TaNi3(001) (Pmmn) grown on LaCuOSe(101) (P4/nmm) | r²SCAN+rVV10 | shortest nearest-neighbour distance across the interface: 1.92 angstrom | interfacial dipole: 0.791 eV
P63/mmc Nb2GaC(0001) on Pnma SrZrO3(001) | r²SCAN+rVV10 | shortest nearest-neighbour distance across the interface: 2.01 angstrom | interfacial dipole: 2.26 eV